DFT results

[hybrid DFT (HSE06)] substitutional nitrogen impurity (N_O) in amorphous In-Ga-Zn-O of composition In:Ga:Zn = 1:1:2, averaged over 4 sites where the replaced O was coordinated by 2 Ga and 1 Zn (remark: a learned potential made the glass; not checked against measurements, and a related check on crystals missed; the RPA puts such levels lower in energy): transition level (-1/+1) below Ec = 0.94 eV
[optB88-vdW//r2SCAN+rVV10] Mo(110) (clean surface), reaction [C4H9O3P]H* + HfCl4 → [C4H9O3P]HfCl3* + HCl at a full inhibitor layer of butylphosphonic acid (bound by BuPO3H2 → PC4H10O3* + ½ H2; 5.9 per nm²), A = 1.54 nm² per cell (remark: not checked against measurements; from a constrained structure, not a true saddle): transition-state energy relative to the separated reactants = 4.19 eV, activation energy from the adsorbed state = 4.66 eV